loss of H⁻ from gaseous GaH3(CO)⁻ to give GaH2(CO) by ωB97M-V//ωB97X-D3(BJ) (remark: not checked against measurements) -> dissociation energy at 0 K 3.02 eV